Calculated properties

| compound | space group | system | functional | remark | bulk resistivity at room temperature [micro-ohm cm] | experimental value |
|---|---|---|---|---|---|---|
| monoclinic Pd2B | C2/m, No. 12 | in the Ni2B lattice | DFT-PBEsol | - | 4.4 | - |
| tetragonal Zn3Au2Rh | P4/mmm, No. 123 | - | DFT-r2SCAN | - | 8.9 | - |
| L12 NbCo3 | Pm-3m | - | DFT-PBEsol | - | 10.9 | - |
| RuCuAl2 | P63mc | - | DFT-r2SCAN | - | 23.8 | - |
| rhombohedral Zn2MgSr | R3m, No. 160 | - | DFT-r2SCAN | - | 18.7 | - |
| tetragonal Ru2SrSi2 | I4/mmm, No. 139 | - | DFT-PBEsol | - | 26.7 | - |
| cubic ZnNb6Ta | Pm-3, No. 200 | - | DFT-PBEsol | doubtful | 113.8 | - |
| rutile-type IrO2 | - | uniaxial strain ε = -2% along [110] | DFT-PBEsol | - | 7.7 | unstrained IrO2 (rutile, P42/mnm): resistivity 49 μΩ cm (300 K) |